When Al1 La1 Li2 O4 (#121) is calculated with r2SCAN, the volume is 11.2 Å^3/atom.
When Ba1 Na2 O12 P4 (#125) is calculated with r2SCAN, the volume is 13.6 Å^3/atom.
We ran PBE on K1 Mn1 Te2 (#119) and found that its volume is 33.6 Å^3/atom.
We ran r2SCAN+rVV10 on Cu2GaSe2I (Cmc21) and found that its volume is 23.1 Å^3/atom.